Within r2SCAN+rVV10, the (110) surface of GeScZn2 (P4/mmm) is found to have a work function of 4.04 eV.
The (211) surface of CuSi2Ti2 (P4/mbm) was studied in DFT-r2SCAN, where its work function equals 4.28 eV.
The (213) surface of Ni3Si (I4/mmm) (without spin polarization) was studied in DFT-r2SCAN, where its work function equals 4.69 eV.
When Pt2Si (I4/mmm) is measured, the work function is 5.6 eV (approximate mid-value of reported values). Within DFT-PBEsol, the (112) surface of tetragonal Pt2Si is found to have a work function of 5.27 eV.
The (0001) surface of C3N2Ti8 (R-3m) was studied in DFT-r2SCAN, where its work function equals 4.68 eV.
The (331) surface of cubic Laves phase LaMg2 was studied in DFT-r2SCAN, where its work function equals 3.15 eV.
The (104) surface of AlCu3 (P4/nmm) was studied in DFT-r2SCAN, where its work function equals 4.57 eV.
The (010) surface of AgLa2Ni2 (Immm) (without spin polarization) was studied in r2SCAN+rVV10, where its work function equals 3.57 eV.
The (201) surface of Hf2V2C3 (C2/m) was studied in DFT-r2SCAN, where its work function equals 3.77 eV.
Within DFT-r2SCAN, the (121) surface of Al5BaNi2 (Immm) (without spin polarization) is found to have a work function of 3.57 eV.
The (110) surface of Hg2NTi4 (Fd-3m) was studied in DFT-PBEsol, where its work function equals 3.84 eV.
Within DFT-r2SCAN, the (01-15) surface of L11 PdPt is found to have a work function of 5.15 eV.
The (110) surface of PdTiZr (P4/nmm) was studied in r2SCAN+rVV10, where its work function equals 3.95 eV.
The (100) surface of rock salt AsTh was studied in DFT-r2SCAN, where its work function equals 3.04 eV.
The (001) surface of ordered Li2Mg0.5Hg0.5 (P21/m) was studied in DFT-r2SCAN, where its work function equals 3.02 eV.
The (001) surface of Ni2Tb2Zn (Immm) (without spin polarization) was studied in DFT-r2SCAN, where its work function equals 2.59 eV.
The (110) surface of B2NbNi2 (I4/mmm) was studied in DFT-r2SCAN, where its work function equals 4.39 eV.
Within DFT-PBEsol, the (110) surface of MoTe4Ti4 (I4/m) is found to have a work function of 3.56 eV.
Within r2SCAN+rVV10, the (10-1) surface of La2O3Y (C2/m) is found to have a work function of 2.82 eV.
The (110) surface of Hf5Zn3 (P4/mmm) was studied in DFT-r2SCAN, where its work function equals 4.27 eV.
Within DFT-r2SCAN, the (101) surface of AlMgSi (Pnma) is found to have a work function of 3.72 eV.
Within r2SCAN+rVV10, the (10-11) surface of AsSb2Se (R-3m) is found to have a work function of 4.48 eV.
The (150) surface of CGaZr3 (Cmcm) was studied in DFT-r2SCAN, where its work function equals 3.50 eV.
The (101) surface of Au4GeMg5 (C2/m) was studied in DFT-r2SCAN, where its work function equals 4.02 eV.